Calculated properties

Task: estimate the HSE06 hybrid DFT result for substitutional Co on the Ag site (CoAg) in trigonal LaAgCdP2 (P3m1) (1-in-9 replacement) (remark: doubtful: it includes the strain energy of another functional's geometry).
Answer: substitutional energy -0.33 eV

Q: What does PET-OMat-S+D3(BJ) (machine-learned potential) give for substitutional Zn on the Sb site (ZnSb) (5-fold site) in stibnite antimony(III) sulfide (Pnma) (1-in-16 replacement)?
A: The substitutional energy is 0.08 eV.

Q: What does HSE06 hybrid DFT give for substitutional S on the Br site (SBr) in tetragonal Rb2PtBr2I4 (I4/mmm) (1-in-8 replacement) (remark: doubtful: it includes the strain energy of another functional's geometry)?
A: The substitutional energy is 1.86 eV.

Q: What does r2SCAN meta-GGA give for substitutional In on the Ga site (InGa) in orthorhombic YCu4Ga (Cmmm) (1-in-6 replacement)?
A: The substitutional energy is 0.66 eV.

Task: estimate the PET-OMat-S (machine-learned potential) result for substitutional Zr on the Sr site (ZrSr) (next to 7 Zn) in orthorhombic ordered SrMg0.25Zn0.75 (Pmm2) (1-in-16 replacement).
Answer: substitutional energy 1.42 eV

Task: estimate the DFT-LDA result for substitutional Sb on the Si site (SbSi) (site 1 of 2) in trigonal Ti2SiMoC4 (P3m1) (1-in-6 replacement) (remark: doubtful: it includes the strain energy of another functional's geometry).
Answer: substitutional energy 2.32 eV

Task: estimate the HSE06 hybrid DFT result for substitutional Fe on the Zn site (FeZn) in stannite-type copper zinc tin sulfide (1-in-4 replacement).
Answer: substitutional energy 0.15 eV

Q: What does r2SCAN+D3(BJ) give for substitutional Zn on the Ga site (ZnGa) in alpha-gallia (1-in-16 replacement) (remark: doubtful: it includes the strain energy of another functional's geometry)?
A: The substitutional energy is 3.24 eV.